DFT results

r²SCAN run on Lu3N4Zr in Pm-3m, cubic finished: ρ_calc = 10.87 g/cc, energy above the convex hull of competing phases = 7 meV atom⁻¹, cohesive energy E_c = 6.78 eV/atom, DOS at E_F = 0.13 per eV per atom
r²SCAN run on Si2TaV5 in P-4m2, tetragonal finished: G = 88 GPa, Young's modulus = 230 GPa
r²SCAN run on SrRu2O6 in P-31m finished: largest atom-resolved magnetic moment = 1.41 μB, μ_0M = 0.00 T, energy of the lowest non-ferromagnetic order relative to the ferromagnetic state = -207 meV per magnetic atom; vs experiment: ordered moment 1.3 μB (for Ru)
r²SCAN run on Ba3LaInP4 in R3m finished: ρ_calc = 4.58 g/cc, cohesive energy E_c = 3.96 eV/atom
r²SCAN run on O6Sr2TaTi in Fm-3m, cubic finished: mean atomic volume = 12.6 Å3/atom
PBEsol run on InBi in P4/mmm, (110) surface finished: E_vac − E_F = 3.95 eV
r2SCAN+U run on Cs2O3V in Cmcm, orthorhombic finished: G = 13 GPa, Young's modulus = 36 GPa
a model fitted to full electron-phonon transport (PBEsol, on bands fitted to HSE06's, with spin-orbit coupling) run on C2GeSi in P3m1, trigonal, carriers: holes finished: optimised power factor S²σ for hole doping (directional mean, model calibrated on full matrix elements) = 33 μW/(cm K²)